Within r2SCAN, rhombohedral Zr2Cu6P5 (R-3m) is found to have an energy of formation of -0.62 eV/atom.

orthorhombic CoO(OH) (Fdd2) was studied in r2SCAN+rVV10, where its net moment equals 0.00 μB/atom.

Within r2SCAN+D4, triclinic SbAsBr5F3 (P1) is found to have an energy of formation of -1.15 eV/atom.

Within r2SCAN, monoclinic Sr2Bi2O3Se2 (C2) is found to have an electronic permittivity by r2SCAN of 6.37.

Within r2SCAN+rVV10, Hg2B2O5 (P21/m) is found to have a density of 6.89 g/cm³, an energy above competing phases of 88 meV/atom and a cohesive energy of 4.72 eV/atom.

Mn3Ru (I4/mmm) was studied in r2SCAN, where its density equals 7.94 g/cm³, its cohesive energy equals 4.13 eV/atom and its states at Fermi level equals 0.494 per eV per atom.

Zr2I3Cl (P21/m) was studied in HSE06, where its calculated band gap equals 0.44 eV.

Within HSE06, orthorhombic Rb2KAlP2 (Ibam) is found to have a calculated least direct gap of 1.64 eV.

Within HSE06, monoclinic CsCrCl3 (C2/c) is found to have a calculated band gap of 3.24 eV.

Within r2SCAN, hexagonal CaAs (P-62m) is found to have an energy of formation of -1.29 eV/atom.

monoclinic LaScOS2 (P2_1/m) was studied in r2SCAN+rVV10, where its volume equals 20.6 Å³/atom.

Within PBE, SrSiF6 (R-3m) is found to have a net moment of 0.00 μB/atom.

Within r2SCAN, cubic ThPtPb (F-43m) is found to have a density of 13.04 g/cm³, an energy above competing phases of -75 meV/atom and a cohesive energy of 5.85 eV/atom.

trigonal Li2Cu2Co5O10 (P-3m1) (compare: mixture) was studied in PBEsol, where its band gap in PBEsol equals 0.00 eV.

Within r2SCAN, KBa2Al3Si3 (P-62m) is found to have an energy of formation of -0.33 eV/atom.

Within r2SCAN+rVV10, cubic K2SeBr6 (Fm-3m) is found to have a net moment of 0.00 μB/atom.

Within r2SCAN+rVV10, tetragonal FeWO4Cl (P4/nmm) is found to have a density of 4.93 g/cm³, an energy above competing phases of 50 meV/atom and a cohesive energy of 5.63 eV/atom.

La2O(CN2)2 (C2/c) was studied in HSE06, where its calculated least direct gap equals 4.75 eV.

orthorhombic MnC2O5 (Fdd2) was studied in PBE, where its density equals 1.55 g/cm³, its energy above competing phases equals 126 meV/atom and its cohesive energy equals 5.68 eV/atom.

Within r2SCAN, trigonal V2Zn4O (P-3m1) is found to have a net moment of 0.00 μB/atom.

Within r2SCAN, orthorhombic KUNbO6 (Pbcm) is found to have a density of 4.12 g/cm³, an energy above competing phases of 87 meV/atom and a cohesive energy of 6.26 eV/atom.

Within PBE, tetragonal Fe2WO6 (P4_2/mmc) is found to have a calculated least direct gap of 0.95 eV.

pyrophanite (MnTiO3) (R-3) was studied in r2SCAN with spin-orbit coupling in second variation, where its anisotropy constant K in r2SCAN equals 0.08 MJ/m³, its anisotropy energy per magnetic atom in r2SCAN equals 0.028 meV and its orbital moment of the most magnetic atom in r2SCAN equals -0.002 μB.

orthorhombic U2ReOs2 (Cmcm) was studied in r2SCAN, where its shear modulus equals 92 GPa and its Young's modulus equals 241 GPa.